Computed values

[PET-MAD-S 1.6 (machine-learned potential)] Ta2Mo5 (space group I4/mmm, #139): C44 = 89.88 GPa, isotropic Poisson ratio (VRH) = 0.270, longitudinal wave speed c_L in a polycrystal = 4.930 km s⁻¹, polycrystalline transverse sound velocity = 2.769 km s⁻¹, θ_D from the mean sound velocity = 361.3 K